Q: What does B1WC give for AlSn3C3N in Pm?
A: The computed smallest direct gap is 1.899 eV.

Q: What does HISS give for KAu₂PSe₄ in I222 (at 1.5 GPa)?
A: The computed smallest direct gap is 1.890 eV.